Simulation summary

## zincblende GaAs in F-43m, no. 216, V(As)–Ga(As) center, charge 0, spin 1/2, about C1 symmetry, nucleus: As with 4 Ga at 2.45 to 2.50 Å, 4.12 Å from the atom with the most spin
hybrid DFT (HSE06) results
remark: the isotropic part lacks core polarization; in a test radical the isotropic part was over 25% off the all-electron value
⁷⁵As principal hyperfine coupling constant of smallest magnitude: 41.9 MHz
principal HFCC A(⁷⁵As), intermediate in magnitude: 44.2 MHz
principal HFCC A(⁷⁵As), greatest in magnitude: 111 MHz